Computed values

1. triclinic Li₂TeO₃ [P-1]: r2SCAN E_f -1.8 eV per atom
2. tetragonal AlReMoGe₃ [P4/nmm]: PBE net spin moment 0.0 Bohr magnetons per atom
3. trigonal Pb₂FeC₆N₆ [P-3]: r2SCAN E_f 0.2 eV per atom
4. hexagonal Y₃Ca₂Si₃ [P6₃/mcm]: r2SCAN E_f -0.7 eV per atom
5. monoclinic TiK₂S₃ [C2/c]: r2SCAN net spin moment 0.0 Bohr magnetons per atom
6. tetragonal ScPd₂O₄ [I4₁/a]: r2SCAN E_f -1.7 eV per atom
7. trigonal Mg₅BaSb₄ [P-3m1]: r2SCAN r2SCAN-calculated ε_inf 10.00
8. tetragonal MgCuTe₂ [I-42d]: PBE net spin moment 0.0 Bohr magnetons per atom
9. tetragonal Au₄Pd₃Tb [P4₂22]: r2SCAN E_f -0.5 eV per atom
10. KF3 [Pnma]: r2SCAN+rVV10 shear elastic modulus 10 GPa, elastic modulus (E) 26 GPa
11. trigonal SnZrCl₆ [P31c]: r2SCAN volume 31 Å3/atom
12. orthorhombic Cu₃RbO₄ [Cmmm]: r2SCAN+rVV10 net spin moment 0.0 Bohr magnetons per atom
13. monoclinic Gd₂O₆S [C2/c]: r2SCAN net spin moment 0.0 Bohr magnetons per atom
14. hexagonal GaCdLu [P6₃mc]: r2SCAN shear elastic modulus 52.9 GPa, elastic modulus (E) 129 GPa
15. Nb2Rh6B [P63mc]: r2SCAN volumetric mass density 10.90 g cm⁻³, energy relative to competing phases 38 meV/atom, cohesive energy 6.28 eV per atom, electronic density of states at the Fermi level N(EF) 0.67 per eV per atom
16. hexagonal WVN₂ [P6₃/mmc], spin polarization neglected: r2SCAN E_f -0.6 eV per atom
17. BiFeF6 [R-3]: r2SCAN+U calculated band gap Eg 3.1 eV
18. tetragonal InKTe₂ [I4/mcm]: HSE06 calculated min. direct gap 2.07 eV, calculated E_gap with SO coupling 1.64 eV, volumetric mass density 4.79 g cm⁻³, energy relative to competing phases -67 meV/atom
19. Sr3CoMnO7 [I4mm]: r2SCAN E_f -2.4 eV per atom
20. orthorhombic CoAsO₄ [Imma]: r2SCAN+U volumetric mass density 5.11 g cm⁻³
21. tetragonal WCu₂Se₄ [I-42m]: HSE06+D3 E_f -0.3 eV per atom
22. YZr2B5H [R-3m]: r2SCAN volume 11 Å3/atom
23. monoclinic CoVO₅P [C2/c]: r2SCAN+rVV10 volumetric mass density 4.22 g cm⁻³, cohesive energy 5.72 eV per atom
24. monoclinic Tl₄Ge₃Te₈ [C2]: r2SCAN+rVV10 shear elastic modulus 11 GPa, elastic modulus (E) 29 GPa
25. Cs3CuO3 [Cmcm]: r2SCAN net spin moment 0.0 Bohr magnetons per atom
26. RbLi2YF6 [P4/mmm]: r2SCAN calculated min. direct gap 6.40 eV
27. ZrNH [F-43m]: r2SCAN+rVV10 volume 10 Å3/atom
28. orthorhombic Mn₃As₂ [Ibam]: r2SCAN E_f -0.4 eV per atom
29. BaSrS4 [C2/m]: HSE06 calculated band gap Eg 2.8 eV
30. orthorhombic Al₇Cu₂Ce [Cmmm]: PBE volume 17 Å3/atom
31. monoclinic Al₂ZnSiP₄ [Pc]: r2SCAN E_f -0.6 eV per atom
32. cubic CoK₂Cl₆ [Fm-3m]: PBE volumetric mass density 2.46 g cm⁻³, energy relative to competing phases -12 meV/atom, cohesive energy 2.90 eV per atom, electronic density of states at the Fermi level N(EF) 0.64 per eV per atom